First-principles data

Formula	Space group	Functional	Mixing energy relative to HgSe and PbSe in the F-43m structure [meV per atom]
HgPbSe2	P-4m2	r²SCAN+rVV10+SOC	41.19